DFT results

With RPBE//rev-vdW-DF2, we obtain for CH2C(CH)O(ads) on RuAl(110) with Al/Ru termination (remark: the same calculation in rev-vdW-DF2 missed its lab check) a formation energy (against CH4(g), H2O(g) and H2(g)) of 3.97 eV.
With optB88-vdW//rev-vdW-DF2, we obtain for SiH2F_ads on platinum (111) (remark: the same calculation in rev-vdW-DF2 missed its lab check) a formation energy (against HF(g), SiH4(g) and H2(g)) of -2.52 eV.
Calculations on Si on C's site near the interface of SiO2 on 4H-SiC(1-100) (2.1 Å into the 4H-SiC from interface 2, at a site bonded to 4 Si, Fermi level at the VBM of 4H-SiC, against Si and graphite) with HSE06 (remark: one site in one model; not checked against measurements) yield a formation energy (charge +1) of 4.04 eV and a formation energy (charge 0) of 4.39 eV.
With HISS, we obtain for interstitial O atom in the vicinity of the a-HfO2/a-In2O3 interface (depth 1.4 Å in a-In2O3 from interface 1, q = +2: 2 In and 1 O neighbours, q = -2: 4 In neighbours, EF = E_VBM(a-In2O3), referenced to gas-phase O2) (remark: one site in one model; its depth differs with its charge; not checked against measurements) a formation energy (charge +1) of -0.77 eV.